First-principles data

## CoPtNi2Si4 (Pm, monoclinic), biaxial ε∥ = -2%, (010) plane
PET-OMat-S (machine-learned potential) results
mean atomic volume: 12.8 Å^3/atom

## W2MoSi6 (C2/m), -1.5% uniaxial strain along [100]
PET-OMat-S (machine-learned potential) results
mean atomic volume: 13.5 Å^3/atom